DFT results

| formula | functional | remark | result |
|---|---|---|---|
| potassium (110)/dititanium nitride (110) (anti-rutile structure) | r2SCAN+rVV10 | - | work of separation 0.980 J/m²; work of adhesion (at most twice the metal's surface energy) 0.265 J/m²; contact angle 0 degrees; spacing 2.30 Å |
| film of TaRu (110) on indium germanate (111) | r2SCAN+rVV10 | this method failed a lab check: work of separation | work of separation 3.64 J/m² |
| film of Rb2CaH4 (001) on strontium selenide (100) | r2SCAN+rVV10 | - | work of separation 0.584 J/m²; shortest distance across 2.82 Å; interface dipole -1.45 eV |